Calculated properties

compound	case	theory	result
gaseous SO2Cl⁺	singlet, cation of: chlorodioxosulfur	ωB97X-D3(BJ)	S-O distance (center to ligand) 1.398 Å; S-Cl distance 1.900 Å; Cl-S-O angle 115 degrees; O-S-O angle 131 degrees
gaseous S(OH)	-	PBE0-D3(BJ)	S-O distance (centre to ligand) 1.626 Å; intrinsic atomic orbital charge on the central S 0.21 e; Bader charge on the central S 0.50 e
gaseous SOBr2⁺	doublet, cation of: thionyl bromide	ωB97X-D3(BJ)	S-O distance 1.431 Å; S-Br distance (center to ligand) 2.127 Å; Br-S-Br angle 108 degrees; Br-S-O angle 115 degrees
gaseous SOI2	name: diiodooxosulfur	ωB97X-D3(BJ)	S-O distance 1.449 Å; S-I distance (center to ligand) 2.438 Å; I-S-I angle 98 degrees; I-S-O angle 108 degrees